Simulation summary

We ran PET-OMat-S (machine-learned potential) on B1 calcium selenide (+1% uniaxial strain along [111]) and found that its volume is 26.7 Å³/atom.
When trigonal WZr3Se4Te4 (space group P3m1) is calculated with SCAN+rVV10, the volume is 26.6 Å³/atom.